{"compound": "Sc2CaBaO5(001)", "space_group": "P4/mmm", "method": "r²SCAN", "E_vac − E_VBM [eV]": 2.40}
{"compound": "UTh2Y2O10(0001)", "space_group": "R-3m", "method": "r²SCAN", "E_vac − E_VBM [eV]": 6.44}